crystal & case & functional & remark & surface-dipole contribution to the work function change on coating (vacuum-level step, no band bending) [eV] \\
\hline
bare α-Al2O3(0001) & ordered monolayer of C6H6O (R-OH → RO* + H*, R = phenyl, H* on a surface anion), 3.41 molecules per nm², 2 per cell & r2SCAN+rVV10 on rev-vdW-DF2 geometries & this kind of calculation missed its lab check; such changes were mostly too negative & 0.17 \\